Cs10AgAuO4Te2 (I4/mmm, No. 139) was studied in DFT-r2SCAN, where its enthalpy of mixing ΔH_mix from the P4/mmm end members Cs5AgO2Te and Cs5AuO2Te equals 0.178 meV per atom.